{"formula": "scheelite-type lutetium vanadate", "sg": "#88", "case": "native vanadium interstitial, in the growth that favours it most", "xc": "r²SCAN with HSE06 band edges", "E_form at the VBM (q = +5) [eV]": -8.56, "E_form at the VBM (q = +4) [eV]": -7.45, "E_form at the VBM (q = +3) [eV]": -6.04, "E_form at the VBM (q = +2) [eV]": -3.93, "E_form at the VBM (q = +1) [eV]": -1.23, "E_form at the VBM (q = 0) [eV]": 1.87}
{"formula": "fluorite calcium difluoride", "case": "Y–H defect pair (Y_{Ca}–Hᵢ)", "xc": "HSE06", "E_bind for Y_{Ca}⁺ + Hᵢ⁻ -> (Y_{Ca}-Hᵢ)⁰ (positive means attraction) [eV]": 0.71}
{"formula": "L21 Pd₂ZrAl", "case": "neutral Al vacancy, Al-rich", "xc": "r2SCAN", "formation energy [eV]": 2.54}
{"formula": "KSb₂(PO₄)(SO₄)₂", "sg": "#2", "case": "(0 0 1)-oriented surface, outermost layer O, subsurface S, 2 O, O and K", "xc": "r2SCAN", "surface relaxation Δz of the outer O atoms (relative to the slab center, outward positive) [Å]": -0.03}
{"formula": "Sc4Pt3Zn", "sg": "R-3m", "case": "(0001) surface, ending in half a plane of Zn over Sc", "xc": "r2SCAN", "average surface stress (fxx + fyy)/2 (positive in tension) [N/m]": 2.3}
{"formula": "Ta3SBr7", "sg": "Cm", "case": "F on Br's site, site 4b at 0.18 0.25 0.27", "xc": "r²SCAN+rVV10 with HSE06 band edges", "300 K emission peak width (FWHM) for capture of a CBM electron by the +1 charge state [eV]": 0.28}
{"formula": "MgZr5N6", "sg": "C2/m", "case": "dilute La solute", "xc": "r2SCAN", "remark": "it replaces Mg; with a chemical potential of -1.76 eV for the replaced atom", "solution energy E_sol (elemental solute reference) [eV]": -0.71}
{"formula": "Mg₂RuH₆", "sg": "#225", "case": "(1 1 1)-oriented surface, outermost layer MgH₃, subsurface Ru, from the bulk band edges", "xc": "HSE06", "electron affinity (EA) [eV]": 1.87}
{"formula": "ThNI", "sg": "P4/nmm", "case": "I vacancy", "xc": "HSE06", "remark": "further charges may be stable", "(+/0) CTL above the VBM [eV]": 2.97, "(+/0) CTL below the CBM [eV]": 0.74, "(0/-) CTL above the VBM [eV]": 3.58, "(0/-) CTL below the CBM [eV]": 0.13}
{"formula": "Bi₂TeO₆", "sg": "#14", "case": "F on the O site, site 4e at 0.26 0.78 0.1", "xc": "r²SCAN with HSE06 band edges", "(+/-) CTL above the VBM [eV]": 3.17, "(+/-) CTL below the CBM [eV]": 1.75}
{"formula": "AsS₂", "sg": "#4", "case": "(1 0 1̄)-oriented surface, outermost layer S, subsurface S and As₂S₂", "xc": "r²SCAN+rVV10", "surface relaxation Δz of the outer S atoms (relative to the slab center, outward positive) [Å]": -0.02}
{"formula": "CaFe2Si4O12", "sg": "C2", "case": "(11-1) surface, ending in Ca0.5O (out of CaO) over Si, from the bulk band edges", "xc": "r²SCAN+U", "electron affinity (EA) [eV]": 4.45}